r2SCAN+rVV10 gives Fr2Gd6N2Te7 [C2/m] an energy above the convex hull of 0.0 meV/atom, a density of 6.72 g/cm³ and an E$_{form}$ (SOC) of -1.711 eV atom⁻¹.